With PET-OMat-S (machine-learned potential), we obtain for the ordered Sn0.5Ge0.5 (110) surface in F-43m (H-capped slab of thickness 4.3 Å) a surface energy relative to the bulk and H2 molecules of 0.323 J/m².
With PW91, we obtain for the (110) surface of zinc-blende SiGe in F-43m (3.9 Å film, hydrogen-capped) (remark: doubtful: it includes the strain energy of another functional's geometry) a surface energy relative to the bulk and H2 molecules of 0.189 J/m².
Calculations on the (010) surface of Sn2SiGe3 in Cm (6.3 Å film, hydrogen-capped) with DFT (PBEsol) yield a surface energy relative to the bulk and H2 molecules of 0.358 J/m².
Calculations on the α-Ge (111) surface (H-capped slab of thickness 9.8 Å) with r2SCAN meta-GGA (remark: doubtful: it includes the strain energy of another functional's geometry) yield a surface energy relative to the bulk and H2 molecules of 0.313 J/m².
Calculations on the (001) surface of GeSi2 in C2/m (11.5 Å film, hydrogen-capped) with vdW-DF-cx (remark: doubtful: it includes the strain energy of another functional's geometry) yield a surface energy relative to the bulk and H2 molecules of 0.294 J/m².
Calculations on the SiGe5 (100) surface in I-4m2 (H-capped slab of thickness 8.0 Å) with DFT (PBE) (remark: doubtful: it includes the strain energy of another functional's geometry) yield a surface energy relative to the bulk and H2 molecules of 0.331 J/m².
Calculations on the SnSi2Ge3 (11-20) surface in P3m1 (H-capped slab of thickness 8.1 Å) with DFT (PBEsol) yield a surface energy relative to the bulk and H2 molecules of 0.210 J/m².
With DFT (PBEsol), we obtain for the (010) surface of SnSi5 in Imm2 (5.9 Å film, hydrogen-capped) a surface energy relative to the bulk and H2 molecules of 0.180 J/m².
Calculations on the lonsdaleite-type Sn (10-11) surface (H-capped slab of thickness 8.8 Å) with PBE+D3(BJ) (remark: doubtful: it includes the strain energy of another functional's geometry) yield a surface energy relative to the bulk and H2 molecules of 0.614 J/m².
Calculations on the ordered Si0.5Sn0.5 (10-11) surface in R-3m (H-capped slab of thickness 10.7 Å) with DFT (PBEsol) yield a surface energy relative to the bulk and H2 molecules of 0.252 J/m².
With PET-OMAD-S (machine-learned potential), we obtain for the ordered Sn0.5Ge0.25Si0.25 (11-20) surface in P3m1 (H-capped slab of thickness 8.4 Å) a surface energy relative to the bulk and H2 molecules of 0.163 J/m².
Calculations on the Si3Ge2Sn (11-20) surface in P3m1 (H-capped slab of thickness 8.1 Å) with SevenNet-0 (machine-learned potential) yield a surface energy relative to the bulk and H2 molecules of 0.056 J/m².
Calculations on the bct C (101) surface in I4/mmm (H-capped slab of thickness 8.6 Å) with PET-MAD-S 1.6+D3(BJ) (machine-learned potential) yield a surface energy relative to the bulk and H2 molecules of -0.397 J/m².
With DFT-LDA, we obtain for the diamond cubic Si (110) surface (H-capped slab of thickness 7.7 Å) a surface energy relative to the bulk and H2 molecules of 0.112 J/m².
Calculations on the Ge2Si (100) surface in C2/m (H-capped slab of thickness 12.0 Å) with DFT (PBE) yield a surface energy relative to the bulk and H2 molecules of 0.258 J/m².
With DFT (PBEsol), we obtain for the ordered Sn0.25Si0.75 (11-20) surface in P3m1 (H-capped slab of thickness 8.0 Å) a surface energy relative to the bulk and H2 molecules of 0.133 J/m².